Calculated properties

Compound, Symmetry, Functional, Remark, Result
Sc4In3N7, R3, MACE-MPA-0+D3(BJ) (machine-learned potential), -, VRH shear modulus G 120.2 GPa; polycrystalline Young's modulus (Hill) 298.0 GPa; C11 362.4 GPa; C12 113.0 GPa; C13 102.7 GPa; C33 354.3 GPa
Mg5Zr4, I4/mmm, PET-OMAD-S (machine-learned potential), -, VRH shear modulus G 24.04 GPa; polycrystalline Young's modulus (Hill) 62.88 GPa; C11 81.68 GPa; C12 28.52 GPa; C13 51.46 GPa; C33 66.70 GPa
Ru5Sn7, I4mm, MACE-MPA-0 (machine-learned potential), -, VRH shear modulus G 56.15 GPa; polycrystalline Young's modulus (Hill) 147.1 GPa; C11 208.5 GPa; C12 121.3 GPa; C13 85.28 GPa; C33 173.1 GPa
Ca3PCl3 perovskite, -, LDA, -, VRH shear modulus G 31.46 GPa; polycrystalline Young's modulus (Hill) 77.91 GPa; C11 120.3 GPa; C12 14.22 GPa; C44 21.87 GPa; Poisson's ratio ν_H in the Hill approximation 0.238
Mg6ZnIn2, P-62m, PET-OMat-S (machine-learned potential), -, VRH shear modulus G 21.10 GPa; polycrystalline Young's modulus (Hill) 54.46 GPa; C11 80.89 GPa; C12 32.42 GPa; C13 23.95 GPa; C33 70.08 GPa
Fr2NaTlCl6, Fm-3m, PBEsol, -, VRH shear modulus G 10.95 GPa; polycrystalline Young's modulus (Hill) 27.87 GPa; C11 39.63 GPa; C12 10.84 GPa; C44 9.10 GPa
Co6PdNi, P3m1, EAM (force field), -, VRH shear modulus G 59.91 GPa; polycrystalline Young's modulus (Hill) 161.7 GPa; C11 259.5 GPa; C12 155.1 GPa; C13 118.7 GPa; C33 305.3 GPa
Fe4PdPtNi10, P2/m, EAM (force field), -, VRH shear modulus G 61.51 GPa; polycrystalline Young's modulus (Hill) 163.8 GPa; largest normal-mode wavenumber at the simulation cell's Brillouin-zone center 297.0 cm-1; energy relative to the composition-weighted average of Fe2PdNi5 and Fe2PtNi5 in their Pbam forms 0.640 meV atom⁻¹; Poisson's ratio ν_H in the Hill approximation 0.332; v_L (polycrystal) 4.928 km s⁻¹
LaZn3Ge, Fmm2, MACE-MPA-0 (machine-learned potential), -, VRH shear modulus G 39.75 GPa; polycrystalline Young's modulus (Hill) 101.3 GPa; C11 128.1 GPa; C12 35.23 GPa; C13 60.03 GPa; C33 104.5 GPa
Y4Ag2ZnAl, R-3m, PET-OMat-S (machine-learned potential), -, VRH shear modulus G 25.58 GPa; polycrystalline Young's modulus (Hill) 67.36 GPa; C11 101.9 GPa; C12 45.63 GPa; C13 36.90 GPa; C33 109.2 GPa
CuHg2AlSe4, Pmn2_1, PET-OMat-S (machine-learned potential), -, VRH shear modulus G 18.56 GPa; polycrystalline Young's modulus (Hill) 49.57 GPa; largest normal-mode wavenumber at the simulation cell's Brillouin-zone center 337.8 cm-1; Poisson's ratio ν_H in the Hill approximation 0.335; v_L (polycrystal) 3.420 km s⁻¹; polycrystalline transverse sound velocity 1.702 km s⁻¹
MoRuGe2, P2_1, PET-OMAD-S (machine-learned potential), -, VRH shear modulus G 94.87 GPa; polycrystalline Young's modulus (Hill) 244.0 GPa; largest normal-mode wavenumber at the simulation cell's Brillouin-zone center 303.9 cm-1; energy relative to the composition-weighted average of RuGe and MoGe in their P213 forms 18.34 meV atom⁻¹; Poisson's ratio ν_H in the Hill approximation 0.286; v_L (polycrystal) 5.697 km s⁻¹
AuCuSn2, P-3m1, PET-OMAD-S (machine-learned potential), -, VRH shear modulus G 28.31 GPa; polycrystalline Young's modulus (Hill) 76.30 GPa; C11 110.7 GPa; C12 71.72 GPa; C13 60.07 GPa; C33 148.9 GPa
Mn3Sb2, R-3m, r2SCAN, doubtful, VRH shear modulus G 28.95 GPa; polycrystalline Young's modulus (Hill) 72.05 GPa; C11 76.90 GPa; C12 31.34 GPa; C13 29.88 GPa; C33 87.59 GPa
Sb2SeTe2, P-1, rVV10, -, VRH shear modulus G 20.60 GPa; polycrystalline Young's modulus (Hill) 51.76 GPa; Poisson's ratio ν_H in the Hill approximation 0.256
InAlBi2, I-42d, PBEsol, -, VRH shear modulus G 18.06 GPa; polycrystalline Young's modulus (Hill) 46.97 GPa; C11 55.44 GPa; C12 30.94 GPa; C13 31.26 GPa; C33 55.54 GPa
Y2STeSe, Cm, MACE-MPA-0+D3(BJ) (machine-learned potential), -, VRH shear modulus G 13.22 GPa; polycrystalline Young's modulus (Hill) 34.28 GPa; largest normal-mode wavenumber at the simulation cell's Brillouin-zone center 271.5 cm-1; energy relative to the composition-weighted average of Y2SSe2 and Y2STe2 in their R3m forms 13.30 meV atom⁻¹; Poisson's ratio ν_H in the Hill approximation 0.296
ordered MgSe0.75S0.25, P-43m, r2SCAN, -, VRH shear modulus G 18.66 GPa; polycrystalline Young's modulus (Hill) 50.10 GPa; energy relative to the composition-weighted average of MgSe and MgS in their F-43m forms 5.426 meV atom⁻¹; Poisson's ratio ν_H in the Hill approximation 0.342; v_L (polycrystal) 5.082 km s⁻¹; polycrystalline transverse sound velocity 2.489 km s⁻¹
Pd6ZnSi, I4/mmm, PET-OMat-S (machine-learned potential), -, VRH shear modulus G 48.50 GPa; polycrystalline Young's modulus (Hill) 132.2 GPa; C11 220.1 GPa; C12 115.3 GPa; C13 143.5 GPa; C33 194.9 GPa
CdZn3Se3Te, P3m1, PBEsol, -, VRH shear modulus G 21.07 GPa; polycrystalline Young's modulus (Hill) 56.09 GPa; C11 81.99 GPa; C12 42.04 GPa; C13 35.25 GPa; C33 110.3 GPa
Ti5Co7, P-3m1, MEAM (force field), -, VRH shear modulus G 75.11 GPa; polycrystalline Young's modulus (Hill) 197.6 GPa; C11 306.5 GPa; C12 132.6 GPa; C13 110.1 GPa; C33 287.8 GPa
Y2ScIn2, P4/mbm, MACE-MPA-0 (machine-learned potential), -, VRH shear modulus G 27.29 GPa; polycrystalline Young's modulus (Hill) 70.16 GPa; C11 79.48 GPa; C12 36.79 GPa; C13 46.23 GPa; C33 72.60 GPa
Al2Se5, C2/m, PET-OMAD-S+D3(BJ) (machine-learned potential), -, VRH shear modulus G 19.69 GPa; polycrystalline Young's modulus (Hill) 48.69 GPa; Poisson's ratio ν_H in the Hill approximation 0.236
ordered NbAs0.5P0.5, C2, PET-MAD-S 1.6+D3(BJ) (machine-learned potential), -, VRH shear modulus G 98.42 GPa; polycrystalline Young's modulus (Hill) 246.9 GPa; Poisson's ratio ν_H in the Hill approximation 0.255